DFT results

HfZrTi2O8 (C2/m)
functional: PBE
cell volume per atom: 12 Å3/atom

zirconium molybdenum nitride ZrMoN2 (P4/mmm)
functional: MACE-MPA-0 (machine-learned potential)
softest optical mode frequency at q = 0 (negative if unstable): -114.4 cm^-1

CsCl-type AlSc, in the unit cell of ScPt
functional: PBE
remark: doubtful
average Fermi velocity: 4.564 10⁵ m/s

rhombohedral boron subnitride B13N2, P = 4 GPa
functional: r2SCAN
a: 5.454 Å
c: 12.32 Å
calculated density: 2.646 g/cm³
mean nearest-neighbour (NN) spacing: 1.589 Å
d_min(N–first shell): 1.414 Å
distance from nitrogen to the furthest atom in its first coordination sphere: 1.560 Å
experimental value: B13N2 (R-3m) at ambient pressure: a = 5.458, c = 12.253 Å (298 K, X-ray powder diffraction), density = 2.666 g/cm³

Sb2TaMoO8 (I-4)
functional: PBE
remark: doubtful
total magnetic moment per atom: 0.1 μB/atom

Ag-Cu-Sn compound AgCu2Sn (R3m)
functional: r2SCAN
a: 4.460 Å
c: 22.02 Å
calculated density: 9.291 g/cm³
mean nearest-neighbour (NN) spacing: 2.627 Å
d_min(Cu–first shell): 2.572 Å
distance from copper to the furthest atom in its first coordination sphere: 3.254 Å

NaH6TeO6F (R3), -2.4% [0001] uniaxial strain, lateral dimensions fixed
functional: PBEsol
conduction-band effective mass: 0.72 m_0

zinc gold scandium oxide ZnAuScO4 (R3m)
functional: MACE-MPA-0 (machine-learned potential)
cell volume per atom: 13 Å3/atom

SbBN2 (P-6m2), in the unit cell of AlBN2
functional: rev-vdW-DF2
near-Fermi-level density of states (DOS, window half-width ≈ 0.4 eV): 0.206 states/eV per atom

calcium manganese bismuth oxide Ca2Mn2Bi6O13 (Pm)
functional: r2SCAN
max. atomic spin moment ms: 4.560 Bohr magnetons

Ti2S3Se, isolated sheet, +2% uniaxial strain along the shortest lattice vector
functional: LDA
a: 3.355 Å
cell length b: 5.660 Å
mean nearest-neighbour (NN) spacing: 2.381 Å
thickness t measured between outermost atomic centres: 3.105 Å
d_min(Ti–first shell): 2.329 Å
distance from titanium to the furthest atom in its first coordination sphere: 2.589 Å

layered hexagonal AlN
functional: MACE-MPA-0 (machine-learned potential)
energy difference ΔE with respect to the wurtzite phase: 120.5 meV/atom